Simulation summary

Formula & Space group & Method & Remark & Result & expt. \\
\hline
rhombohedral Al1 Ga3 O8 Zn2 & R-3m, rhombohedral & r²SCAN+D3(BJ)-ATM & without LO-TO splitting & top optical phonon 730 cm⁻¹ & - \\
β-cristobalite SiO2 & I-42d & HSE06+BSE & - & binding energy of the lowest direct exciton 1.381 eV; refractive index at 589 nm with excitons 1.550 & SiO2 (quartz): refractive index = 1.544 (at 589 nm, uniaxial crystal); SiO2 (α-quartz, P3121): exciton binding energy = 0.6 eV (single crystal, approximate, absorption edge minus first exciton peak) \\